Simulation summary

When Mg3Al3C3N (#156) is calculated with r2SCAN, the theoretical density is 2.96 g/cc and the cohesive energy is 4.68 eV per atom.
When BiCuOSe (#129) is calculated with HSE06, the average volume per atom is 17 Å³/atom.
When ZrNiPb (#216) is calculated with r2SCAN, the calculated band gap is 0.5 eV.
We ran r2SCAN+D4 on WOCl4 (#75) and found that its formation enthalpy is -1.4 eV per atom. Experimentally, WOCl4 (I4) has a formation enthalpy of -1.16 eV/atom (298 K).
We ran r2SCAN on Zr2SeS2 (#12) and found that its current spin polarisation (positive for majority spin) is 0.0 %.
We ran r2SCAN on Ba2Bi (#139) and found that its electrical resistivity at 300 K is 117 micro-ohm cm.
We ran r2SCAN+rVV10 on ZrSnF6 (#13) and found that its theoretical density is 5.01 g/cc, its ΔE vs. competing phases is -6 meV per atom and its cohesive energy is 5.32 eV per atom. When ZrSnF6 (phase not stated) is measured, the density is 4.21 g/cm³ (298 K).
When LiBF4 (#20) is calculated with r2SCAN, the static relative permittivity is 3.
We ran r2SCAN on alpha-Cs2MoO4 (Pnma) and found that its electronic dielectric constant is 2.72, its lowest optical phonon frequency at Γ is 21 cm^-1 and its highest Γ-point phonon frequency including LO–TO splitting is 908 cm^-1.
When CsMg2Bi2 (#139) (wavelength: 1550, thickness: 10) is calculated with r2SCAN, the CIELAB b* is -11, the C* (CIE L*C*h) is 15, the integrated solar absorptance A_sol of an optically flat surface is 67 %, the luminous transmittance in daylight (10 nm film) is 65 %, the width of the energy window where the principal components of Re ε differ in sign is 0.00 eV and the difference in reflectivity between polarization directions at a wavelength of 1550 nm is 34 points.
When LiBiTe2 (#8) is calculated with r2SCAN+D4, the formation enthalpy is -0.6 eV per atom.
We ran r2SCAN+rVV10 on Cs3AuTe2 (#167) and found that its modulus of elasticity in shear is 2.4 GPa and its elastic modulus is 6.7 GPa.
We ran r2SCAN+rVV10 on TlCrSn2Se6 (Cmcm) and found that its formation enthalpy is -0.6 eV per atom.
When LiAs3O4Cl2 (P1) is calculated with r2SCAN+rVV10, the pressure derivative of the average refractive index (dn/dP) is 31.56 10⁻³ per GPa, the max. stress optical coefficient (SOC) is 20.65 per TPa, the max. AOFM for longitudinal acoustic waves is 53.6 10⁻¹⁵ s³/kg and the Brillouin figure (n⁷p²/ρv)_max is 1272.4 10⁻⁹ m² s/kg.
We ran r2SCAN+rVV10 on Cs2NbSCl5 (#107) (remark: without LO-TO splitting) and found that its highest optical phonon frequency at Γ is 491 cm^-1.
When Li3NiNCl (#47) is calculated with r2SCAN, the formation enthalpy is -0.8 eV per atom.